Computed values

compound  symmetry  theory  remark  ΔE relative to the P4322 configuration [meV atom⁻¹]
SiGe  R3m, #160  rSCAN  doubtful: it includes the strain energy of another functional's geometry  1.069